Calculated properties

## K$_2$CN$_2$ (potassium cyanamide) (space group I4/mmm, no. 139)
SevenNet-0 (machine-learned potential) results
remark: without LO-TO splitting
highest zone-center phonon: 2003 cm⁻¹